[PET-OMat-S+D3(BJ) (machine-learned potential)] TaVO₅ (P2₁/m), sheet, 2L: cleavage energy = 0.48 J/m²
[PBE+D3(BJ)] HfZr₂Se₆ (C2/m), sheet, 2L: cleavage energy = 0.46 J/m²
[PBE+D3(BJ)] SbGaSe₂Te (Cm), sheet, 2L: cleavage energy = 0.43 J/m²
[rev-vdW-DF2] MgCl₂ (Pmma), sheet, 2L: cleavage energy = 0.21 J/m²
[PBE+D3(BJ)] 4H-SnS2 (P63mc), sheet, 2 layers: cleavage energy = 0.33 J/m²
[PBE+D3(BJ)] Bi₄Sb₂Te₉ (C2/m), sheet, 2L: cleavage energy = 0.45 J/m²
[SevenNet-0+D3(BJ) (machine-learned potential)] tolbachite (CuCl₂), sheet, 1 layer thick: cleavage energy = 0.21 J/m²
[PBE+D3(BJ)] MgCdCl₄ (C2/m), sheet, 3L: cleavage energy = 0.20 J/m²
[PBE+D3] AlOCl (Pmmn), sheet, 3 layers: cleavage energy = 0.24 J/m²
[MACE-MPA-0+D3(BJ) (machine-learned potential)] WMoSe₄ (Pmmn), sheet, 2L: cleavage energy = 0.50 J/m²
[LDA] ScSbSe₂Te (R3m), sheet, 1 layer thick: cleavage energy = 0.35 J/m²
[rev-vdW-DF2] GeBi₂Te₄ (R-3m), sheet, 2L: cleavage energy = 0.33 J/m²